Simulation summary

With transition-state theory on HSE06-D3(BJ)//r2SCAN+rVV10, we obtain for the reaction NH2* + OctPO3H2 → C8H18O3P* + NH3 (OctPO3H2 = octylphosphonic acid) on amorphous Si3N4 surface with 4.3 NH2 nm⁻² and 4.3 NH nm⁻² (2.33 nm² cell, gas at 10 Pa) (remark: r2SCAN+rVV10 missed its lab check on sticking probabilities; its edge-sharing tetrahedra may be unusually reactive; one patch of a glass that a learned potential made; the slab has a lower form) a log k (base 10, k in s⁻¹) for the surface reaction from the adsorbed state at 250 °C of 3.7.